compound, symmetry, method, result
Ti2Pd3Cu, P4mm, r²SCAN, optical absorption per unit volume of a small spherical particle in water between 400 and 700 nm 8.7 μm²/μm³; optical absorption per unit volume of a small spherical particle in water between 700 and 1350 nm 5.4 μm²/μm³
monoclinic O4SiSm2Te, -, r²SCAN, effective mass of electrons 2.20 m₀
As4Ir3La2Ni, "P-4m2, No. 115", r²SCAN, formation energy -0.88 eV atom⁻¹
Ca3Mg2Zn2, C2/m, r²SCAN, average atomic basin volume of calcium from Bader analysis 17.5 Å³; average atomic basin volume of magnesium from Bader analysis 29.8 Å³; average atomic basin volume of zinc from Bader analysis 38.6 Å³